DFT results

According to r2SCAN, V6CN2 (P-31m) has a K_0 of 279 GPa.
At the r2SCAN level, cubic Ca3Al2Ge3O12 (No. 230) shows a K_0 of 155 GPa.
At the r2SCAN+rVV10 level, rhombohedral PdSe (No. 166) shows a K_0 of 68 GPa.
According to r2SCAN+rVV10, orthorhombic Sr2Fe2O5 (No. 55) has a K_0 of 125 GPa.
At the r2SCAN level, orthorhombic KCu2NbS4 (No. 40) shows a K_0 of 23 GPa.
According to PBEsol, cubic TaGe (No. 198) has a K_0 of 190 GPa.
At the LDA level, tetragonal Ta5Mo (No. 123) shows a K_0 of 230 GPa.
According to r2SCAN, zinc-blende GaAs (F-43m) has a K_0 of 72 GPa. Experimentally, GaAs (F-43m) has a bulk modulus of 77 GPa (zincblende).
According to r2SCAN, tetragonal SmCuSb2 (No. 129) has a K_0 of 75 GPa.
According to PBEsol, hexagonal Nb2MnFe3 (No. 194) has a K_0 of 244 GPa.
At the r2SCAN+rVV10 level, monoclinic AuI3 (No. 14) shows a K_0 of 15 GPa.
At the r2SCAN level, triclinic Mg2Ag6Ga3 (No. 2) shows a K_0 of 77 GPa.
At the r2SCAN level, LuYO3 (P63cm) shows a K_0 of 148 GPa.
According to r2SCAN, Ag16Cu8RuO4(PO4)7 (P1) has a K_0 of 76 GPa.
According to r2SCAN+rVV10, dolomite (CaMg(CO3)2) has a K_0 of 103 GPa. In the lab, it shows a bulk modulus of 94.8 GPa (trigonal, 298 K, adiabatic, Hill average from measured single-crystal stiffnesses, ultrasonic pulse).
According to r2SCAN+rVV10, mitrofanovite Pt3Te4 has a K_0 of 66 GPa.
At the r2SCAN level, NiAs-type IrSb shows a K_0 of 178 GPa.
At the r2SCAN level, langasite-type Sr3Fe3TaSi2O14 shows a K_0 of 98 GPa.
At the PBEsol level, Ti4Ni2P3 (Amm2) shows a K_0 of 194 GPa.
According to r2SCAN, triclinic Pb15Zr16MoO48 (No. 1) has a K_0 of 102 GPa.
According to r2SCAN, YV3O9 (C2221) has a K_0 of 51 GPa.
According to r2SCAN+rVV10, tetragonal InSbS4 (No. 82) has a K_0 of 19 GPa.
At the r2SCAN level, cubic MnFe14Ga (No. 221) shows a K_0 of 164 GPa.
According to r2SCAN, monoclinic SrRhSb (No. 14) has a K_0 of 54 GPa.